ordered GaAs0.5Sb0.5 (P-4m2), with the lattice vectors of In2AsSb; vdW-DF-cx (remark: doubtful); elastic stiffness coefficient c44: 25.90 GPa; Poisson's ratio (Hill): 0.048; polycrystalline longitudinal sound velocity: 3.358 km/s; polycrystalline transverse sound velocity: 2.314 km/s; θ_D from the mean sound velocity: 235.9 K
KCrCl3 (Pm-3m); DFT-r2SCAN; electronic DOS in a window of about ±0.2 eV centered on the Fermi energy: 0.149 states/eV per atom; degree of spin polarisation around E_F: 100 %; largest atomic spin magnetic moment: 3.788 μ_B
Ba2NaRuO6 (Fm-3m); DFT-PBEsol; ΔE_f: -1.92 eV/atom
Hf2Nb3N5 (R-3m); PET-MAD-S 1.6 (machine-learned potential); ΔE_f: -1.48 eV/atom
SnCu3Hf4O12 (Im-3); DFT-PBEsol; ΔE_f: -2.42 eV/atom
ZrMnAuIn (P4mm), +2% biaxial strain in the (110) plane; DFT-PBE; electronic DOS in a window of about ±0.2 eV centered on the Fermi energy: 0.789 states/eV per atom; avg. Fermi velocity v_F: 3.352 10⁵ m/s; degree of spin polarisation around E_F: -47.91 %; largest atomic spin magnetic moment: 3.267 μ_B; ⟨σ_∥⟩ (tension positive): 2.996 GPa
GaBNP (P3m1); PET-MAD-S 1.6+D3(BJ) (machine-learned potential); elastic stiffness coefficient c44: 76.39 GPa; Poisson's ratio (Hill): 0.220; Vickers hardness H_V from an empirical formula: 17.09 GPa; polycrystalline longitudinal sound velocity: 8.390 km/s; polycrystalline transverse sound velocity: 5.029 km/s; θ_D from the mean sound velocity: 730.8 K
CoSb2 (Pa-3); DFT-PBEsol; lowest q = 0 optical phonon frequency ν_opt (minus sign if imaginary): 45.17 1/cm
Gd3MnPb3Bi2 (P63/mcm); PBE+U; magnetic moment: 2.03 μB/atom
CdAl2Te4 (I-4), at 4 GPa; PBE+D3(BJ); calculated smallest direct gap: 1.778 eV
Sn2HfRuO6 (P4/mmm); DFT-PBEsol; magnetic moment: 0.11 μB/atom
ordered Ru2Ge0.5Si0.5 (P-6); DFT-PBE; a-axis lattice constant: 6.186 Å; c lattice constant: 7.679 Å; ρ: 9.885 g cm⁻³; mean NN distance: 2.418 Å